First-principles data

Calculations on the band of the Si-H stretch of SiH bonded to two Si and Sn (one mode per cell) at the reacting site before the step H* + H* → H2(g) (at the two atoms of one dimer (Si-H and Sn-H)) on otherwise pristine 2×1-reconstructed silicon (001) surface (2.4 nm² cell) with rev-vdW-DF2 yield a harmonic wavenumber of 2084 cm-1.
Calculations on the band of the antisymmetric deformation of CH3 bonded to three Ru (6 modes per cell) at the reacting site after the step AlMe2* → AlMe* + Me* (earlier: AlMe3 monomer dissociates at its bond to Me) on adsorbate-free Ru(0001) (1.0 nm² cell) with rev-vdW-DF2 (remark: such values missed their lab check in r2SCAN+rVV10; one Me had left the Al atom beforehand, which the equation doesn't show; the product may have lower forms) yield a harmonic wavenumber (intensity-weighted mean) of 1277 cm-1.
Calculations on a gain peak (mostly the umbrella of CH3 bonded to Al; the lower in wavenumber of 2 such) in the infrared difference spectrum (after less before, reacting groups only, field normal to the surface, 20 cm-1 line width) of the step O-SiMe3* + [AlMe2(OiPr)]2 → O-Al2Me3(OiPr)2* + SiMe4 (earlier: SiMe3(NMe2) binds at O-H and loses NMe2 as HNMe2) on (101) surface of α-cristobalite SiO2 with 4.9 Q³ silanols/nm² (1.6 nm² cell) with r2SCAN+rVV10 (remark: such values missed their lab check in r2SCAN+rVV10; the product may have lower forms) yield a harmonic wavenumber of 1191 cm-1.
Calculations on the band of the antisymmetric deformation of CH3 bonded to N (4 modes per cell) at the reacting site before the step O-H* + O-SiMe2(NMe2)* → (O)2SiMe2* + HNMe2 (earlier: SiMe2(NMe2)2 binds at O-H and loses NMe2 as HNMe2) on a-InGaZnO4 surface at a coverage of 6.9 OH/nm² (1.2 nm² cell) with rev-vdW-DF2 (remark: such values missed their lab check in r2SCAN+rVV10; one small patch, and a learned potential made the glass) yield a harmonic wavenumber (intensity-weighted mean) of 1440 cm-1.